Simulation summary

1. CaCu2F11 (I4/mcm): r2SCAN meta-GGA principal component of the electric field gradient at the calcium site 0.91 ×10²¹ V/m², electric field gradient asymmetry η at the calcium nucleus 0.00, Ca NQCC (absolute value) 0.897 MHz, maximum calcium nuclear quadrupole resonance (NQR) frequency 0.192 MHz, principal component of the electric field gradient at the copper site -11.1 ×10²¹ V/m², electric field gradient asymmetry η at the copper nucleus 0.00
2. monoclinic Ca₂N₂At (C2/c, #15): r2SCAN meta-GGA principal component of the electric field gradient at the calcium site 2.19 ×10²¹ V/m², electric field gradient asymmetry η at the calcium nucleus 0.94, Ca NQCC (absolute value) 2.16 MHz, maximum calcium nuclear quadrupole resonance (NQR) frequency 0.420 MHz, principal component of the electric field gradient at the nitrogen site -6.92 ×10²¹ V/m², electric field gradient asymmetry η at the nitrogen nucleus 0.09
3. orthorhombic LaRu₂GeC (Cmcm, #63): r2SCAN meta-GGA principal component of the electric field gradient at the lanthanum site -4.45 ×10²¹ V/m², electric field gradient asymmetry η at the lanthanum nucleus 0.61, La NQCC (absolute value) 22.2 MHz, maximum lanthanum nuclear quadrupole resonance (NQR) frequency 4.57 MHz, principal component of the electric field gradient at the ruthenium site -6.05 ×10²¹ V/m², electric field gradient asymmetry η at the ruthenium nucleus 0.64
4. Sr2MgIrGa2 (Ibam): r2SCAN meta-GGA principal component of the electric field gradient at the strontium site 3.05 ×10²¹ V/m², electric field gradient asymmetry η at the strontium nucleus 0.65, Sr NQCC (absolute value) 22.5 MHz, maximum strontium nuclear quadrupole resonance (NQR) frequency 3.62 MHz, principal component of the electric field gradient at the magnesium site 0.79 ×10²¹ V/m², electric field gradient asymmetry η at the magnesium nucleus 0.01
5. tetragonal Zr₂CN (P4/mmm, #123): r2SCAN meta-GGA principal component of the electric field gradient at the carbon site 0.08 ×10²¹ V/m², electric field gradient asymmetry η at the carbon nucleus 0.00, principal component of the electric field gradient at the nitrogen site -0.38 ×10²¹ V/m², electric field gradient asymmetry η at the nitrogen nucleus 0.00, N NQCC (absolute value) 0.188 MHz, maximum nitrogen nuclear quadrupole resonance (NQR) frequency 0.141 MHz
6. tetragonal YScZr₂Sb₂ (I4mm, #107): r2SCAN meta-GGA principal component of the electric field gradient at the yttrium site -4.50 ×10²¹ V/m², electric field gradient asymmetry η at the yttrium nucleus 0.00, principal component of the electric field gradient at the scandium site -2.48 ×10²¹ V/m², electric field gradient asymmetry η at the scandium nucleus 0.00, Sc NQCC (absolute value) 13.2 MHz, maximum scandium nuclear quadrupole resonance (NQR) frequency 2.83 MHz
7. triclinic C₁₅H₁₉NO₂S (P-1, #2): r2SCAN+rVV10 principal component of the electric field gradient at the nitrogen site -10.9 ×10²¹ V/m², electric field gradient asymmetry η at the nitrogen nucleus 0.03, N NQCC (absolute value) 5.36 MHz, maximum nitrogen nuclear quadrupole resonance (NQR) frequency 4.06 MHz, principal component of the electric field gradient at the sulfur site 2.11 ×10²¹ V/m², electric field gradient asymmetry η at the sulfur nucleus 0.50
8. rhombohedral BaFe₂Nb₂(PO₄)₆ (R3, #146): r2SCAN+U principal component of the electric field gradient at the barium site -22.4 ×10²¹ V/m², electric field gradient asymmetry η at the barium nucleus 0.00, Ba NQCC (absolute value) 128 MHz, maximum barium nuclear quadrupole resonance (NQR) frequency 63.8 MHz